First-principles data

compound  case  method  remark  Ga 1s binding energy shift in the initial-state approximation, relative to the Ga mean in the pristine film [eV]  Ga 1s binding energy shift without final-state effects, relative to the same atom in the absence of the defect [eV]
amorphous InGaZnO4 of low density (4.75 g/cm³)  Ga atom (bonded to 4 O; 1.97 Å from the defect) at an O vacancy (charge 0; the missing O was bonded to 2 In, 1 Ga and 1 Zn; nearest metals Ga at 2.0 Å, Zn at 2.5 Å, In at 2.6 Å, In at 2.9 Å and Zn at 3.3 Å)  r²SCAN  not checked against measurements; a learned potential made the glass; with the core hole its sign may differ  0.24  0.03